crystal  symmetry  theory  remark  lowest optical phonon at the zone centre (negative if imaginary) [cm⁻¹]
Mn2Fe2PdPt  P2/m  PBEsol  not the ground state  93.67
GaAlB2As4  Amm2  SevenNet-l3i5 (machine-learned potential)  -  78.61